Simulation summary

When orthorhombic InAlB2P4 in No. 25 is calculated with DFT-r2SCAN, the lowest optical phonon frequency at Γ (imaginary shown as negative) is 92.74 cm-1.
We ran r2SCAN+D3(BJ) on GeF4 in I-43m and found that its calculated lowest direct bandgap is 6.802 eV.
When tetragonal MnPd8 in No. 139 is calculated with rev-vdW-DF2, the net magnetic moment μ is 0.59 Bohr magnetons per atom.
When orthorhombic Ca2SnO4 in No. 55 is calculated with AM05 (remark: without LO-TO splitting), the highest phonon wavenumber at q = 0 (without LO–TO splitting) is 590 cm-1.
When Ni2CuAl3 in Cmmm is calculated with GAM, the heat of formation is -0.51 eV atom⁻¹.
We ran DFT-r2SCAN on Ag3Al5 in Amm2 and found that its V/N is 16.4 Å3/atom.
We ran DFT-PBEsol on triclinic ScZn2SbS3O3 in No. 1 and found that its heat of formation is -1.31 eV atom⁻¹.
When B19 WIr (-0.75% biaxial strain in the (100) plane) is calculated with DFT-r2SCAN, the lowest optical phonon frequency at Γ (imaginary shown as negative) is 90.29 cm-1.